crystal, system, theory, remark, harmonic frequency [1/cm]
amorphous InGaZnO4 with 6.9 OH per nm², "band of the bend of OH bonded to Ga and In (the highest in wavenumber of 3 such; one mode per cell), 1.2 nm² cell", rev-vdW-DF2, "such values missed their lab check in r2SCAN+rVV10; one small patch, and a learned potential made the glass", 1044